First-principles data

Task: estimate the DFT-PBEsol result for S on Au's site in Au [Fm-3m] (remark: this method missed its lab check).
Answer: change in defect formation energy at -1.5% volumetric strain under hydrostatic deformation 16 meV, change in defect formation energy at +1.5% volumetric strain under hydrostatic deformation -27 meV, formation energy relative to the unstrained crystal at -2% biaxial strain in the (111) plane, most stable orientation -29 meV, strain-induced shift in formation energy for the lowest-energy defect orientation, uniaxial stress along [100], -1% strain -2 meV and strain-induced shift in formation energy for the lowest-energy defect orientation, uniaxial stress along [100], +1% strain -6 meV

Task: estimate the HSE06 on r2SCAN geometries result for an O atom (of a hydroxyl; neighbours In at 2.12 Å (which has 5 O), Zn at 2.17 Å (4 O), In at 2.35 Å (6 O); H at 0.987 Å; 0.99 Å from the defect) at interstitial H (charge -1; as a hydroxyl; nearest metals In at 2.3 Å, Zn at 2.4 Å, In at 2.5 Å, In at 2.7 Å and In at 2.9 Å) in a-InGaZnO (In:Ga:Zn = 10:1:1) (remark: such values missed their lab check; a learned potential made the glass; it may ionize in a larger cell; metals trap two of the electrons, and in HSE06 such forms are almost never as stable as charge +1; includes a lasting rearrangement of the glass).
Answer: oxygen-17 quadrupolar coupling C_Q -3.92 MHz and electric field gradient asymmetry parameter 0.25

Q: What does HSE06-D3(BJ)//r2SCAN+rVV10 give for the reaction O-H* + SiH(NMe2)3 → O-SiH(NMe2)2* + HNMe2 (first ligand exchange) on hydroxylated HfO<sub>2</sub>(-111) (monoclinic) with 2.3 terminal OH, 2.3 bridging OH and 2.3 H<sub>2</sub>O per square nanometre (surface supercell of 1.31 nm²) (remark: not checked against measurements)?
A: The adsorption energy before reaction (negative if bound) is -1.01 eV, the reaction energy ΔE, separated reactants → separated products is -1.13 eV, the reaction energy from separated reactants to separated products, best site found is -1.47 eV, the product-complex energy relative to the separated reactants (products adsorbed, not yet desorbed) is -1.74 eV and the energy needed to release the adsorbed product into the gas phase is 0.61 eV.

Task: estimate the PBE0-D3(BJ)//ωB97X-D3(BJ) result for an intermediate of the gas-phase ligand exchange Ta((CH3)3CN)(N(CH3)2)3 + SiH2I2 → Ta((CH3)3CN)(N(CH3)2)2I + SiH2IN(CH3)2 (total spin 0, having both the existing and the new bonds) (remark: not checked against measurements).
Answer: enthalpy at 298 K with respect to the infinitely separated reactants -41.9 kJ/mol

Task: estimate the DFT-HSE06 result for Ge replacing Al complexed with La replacing Al in α-Al<sub>2</sub>O<sub>3</sub> [R-3c] (minimum-energy configuration at every charge state) (remark: the supercell may bias an open shell's anisotropy; not checked against measurements).
Answer: shift of the defect formation energy on -1.5% hydrostatic volume change, q = +2, Fermi level pinned at the valence band maximum 490 meV, shift of the defect formation energy on +1.5% hydrostatic volume change, q = +2, Fermi level pinned at the valence band maximum -480 meV, formation energy at -2% (001) biaxial strain relative to the unstrained crystal, charge state +2, Fermi level at the valence band maximum 1367 meV, formation energy at +2% (001) biaxial strain relative to the unstrained crystal, charge state +2, Fermi level at the valence band maximum -860 meV, E<sub>form</sub>(ε = -1%) − E<sub>form</sub>(ε = 0), uniaxial σ ∥ [100], q = +2, E<sub>F</sub> = E<sub>V</sub>, lowest-energy orientation 213 meV and E<sub>form</sub>(ε = +1%) − E<sub>form</sub>(ε = 0), uniaxial σ ∥ [100], q = +2, E<sub>F</sub> = E<sub>V</sub>, lowest-energy orientation -187 meV

Task: estimate the r2SCAN+rVV10 result for the etch step Cl(g) → Cl (on the site's own Ge), with none of the surface's bonds parted, though Ge-Ge is stretched to 3.0 Å (the first reaction of Cl• near the Ge-Si dimer bond of (*Ge)2(*SiCl)GeCl) on Si0.5Ge0.5(100)-(2×1), with one Cl on each dimer atom (at a site where one Ge atom starts bonded to Cl at 2.16, Ge at 2.44, Ge at 2.45, Si at 2.47 Å, 1.22 nm² cell) (remark: its electronic state is in doubt; one random arrangement of the alloy; the etchant has already bound at the start; the saddle may be that of another motion).
Answer: r(Ge-Cl) at the TS, bond formed 2.54 angstrom and lower bound on the magnitude of the transition-state imaginary frequency 122 cm^-1

Task: estimate the PBEsol on rescaled r2SCAN geometries result for the bound He–vacancy pair, with the vacancy on the Al site, in AlRh [Pm-3m] (He coordinated by 8 Rh and 6 Al) (remark: not checked against measurements).
Answer: interstitial He–vacancy binding energy without zero-point correction (positive = attractive) 3.73 eV and He–vacancy binding energy (relative to interstitial He, positive for attraction, with r2SCAN ZPE correction) 3.77 eV

Q: What does PBEsol on rescaled r2SCAN geometries give for the carbon-nitrogen complex with each atom occupying its own nickel vacancy in an off-centre position in NiSi [Pnma] (MnP-type, 96 sites, relaxed pair distance 2.58 Å, unrelaxed site spacing 2.65 Å, sharing no host nearest neighbours, C neighbours 3 Si + 1 Ni, N neighbours 3 Si) (remark: not checked against measurements; may include binding to the vacancies beside the guests; the interaction reaches far, so further shells and periodic images may matter)?
A: The binding energy E<sub>b</sub> (positive values indicate an attractive interaction) is 1.066 eV.

Task: estimate the DFT-HSE06 result for Al replacing Si complexed with B replacing C in 4H-CSi (4H polytype, charge +1, spin 1/2, on the hexagonal site of Si and the quasi-cubic site of C, about Cs symmetry, nucleus: B with 3 Si at 1.93 to 1.96 Å and 1 Al at 2.38 Å, part of the defect and with the most spin) (remark: this charge is never the stable one; probably depends on the cell's size; in a test radical the isotropic part was over 25% off the all-electron value).
Answer: a<sub>iso</sub>(¹¹B) 4.33 MHz and axial part b of the boron-11 hyperfine tensor (where A∥ = a + 2b) 13.8 MHz

Q: What does HSE06 on r2SCAN geometries give for a hydroxyl's O at interstitial H (charge -1; with two electrons trapped on metals) in a-InZnO (In:Zn = 1:2) (remark: such values missed their lab check; a learned potential made the glass; most sites may ionize in a larger cell; most sites include a lasting rearrangement of the glass; most sites are probably less stable than at charge +1)?
A: The absolute value of C_Q(¹⁷O), averaged over the 8 sites with 1 In + 2 Zn coordination is 5.53 MHz, the ⟨abs(C_Q)⟩ of ¹⁷O over 3 sites bonded to 2 Zn is 5.61 MHz and the ⟨abs(C_Q)⟩ of ¹⁷O over 7 sites bonded to 3 Zn is 5.86 MHz.

Q: What does r2SCAN+rVV10 give for a surface N atom (bonded to 2 Si, and to O of the adsorbate; 2.8 Å below the adsorbate-free surface's top heavy atom) beside adsorbed atomic O on non-crystalline Si<sub>2</sub>N<sub>2</sub>O with 1.7 NH<sub>2</sub>, 3.4 OH and 3.4 NH terminations per nm² (adsorbed at a surface density of 0.85 × 10¹⁴ per cm²) (remark: one small patch, and a learned potential made the glass; the surface is metastable, as it has a lower form; a bond of the surface opens)?
A: The minimum N–Si bond length is 1.72 angstrom, the longest N–Si bond length is 1.77 angstrom and the distance from surface N to the bonded O atom of the adsorbate is 1.49 angstrom.

Task: estimate the r2SCAN with HSE06 band edges result for Fe replacing In in ordered In<sub>0.25</sub>Al<sub>0.75</sub>P [P-43m] (atomically ordered alloy, each species in equilibrium with its pure elemental phase) (remark: not checked against measurements).
Answer: defect formation energy E^f for a mid-gap Fermi level 1.32 eV and thermodynamically stable charge state at E<sub>F</sub> = E<sub>VBM</sub> + E<sub>g</sub>/2 0.00 e

Q: What does r2SCAN-D4//ωB97X-D3(BJ) give for the gas-phase dissociative ionization e⁻ + Hf(OMe)4(thf) → Hf(OMe)4⁺ + THF + 2 e⁻ (thf: tetrahydrofuran) (remark: not checked against measurements)?
A: The thermodynamic threshold (T = 0 K) is 9.30 eV.

Q: What does r2SCAN+rVV10 on rescaled rev-vdW-DF2 geometries give for subsurface interstitial N under the Al-terminated γ-TiAl(110) surface (indices of the four-atom cell, 1.5 N atoms/nm², most stable site 2.15 to 5 Å deep) (remark: the same calculation in rev-vdW-DF2 missed its lab check on pure metals; the slab may have a lower magnetic state)?
A: The formation energy of absorbed N from gas-phase NH<sub>3</sub> with 3/2 H<sub>2</sub>(g) as by-product (negative means exothermic) is -1.25 eV and the energy relative to adsorbed N is -0.04 eV.

Task: estimate the DFT-HSE06 result for C replacing N complexed with C replacing N in BN [F-43m] (charge +1, spin 1/2, about C2v symmetry, nucleus: N with 4 B at 1.54 to 1.57 Å, 2.43 Å from the atom with the most spin, mean of 2 alike).
Answer: ¹⁴N principal hyperfine coupling constant (smallest in magnitude) 6.21 MHz, principal component of A(¹⁴N) with the second-largest magnitude 6.81 MHz, largest-magnitude principal value of the ¹⁴N hyperfine tensor 20.2 MHz and core-polarization correction to the ¹⁴N Fermi-contact hyperfine coupling -4.65 MHz

Q: What does DFT-HSE06 give for Cl interstitial in an amorphous In-Ga mixed oxide (In:Ga = 3:1 by moles of metal) (at a site where it rests at charge -1 as a chloride ion, with Cl bonded to In at 2.63 Å, In at 2.63 Å, In at 2.75 Å, In at 2.85 Å, Fermi level at the conduction band minimum, against ½Cl2) (remark: a learned potential made the glass; not checked against measurements; one site in one model; includes a lasting rearrangement of the glass)?
A: The formation energy of the defect in the -1 charge state is 0.08 eV.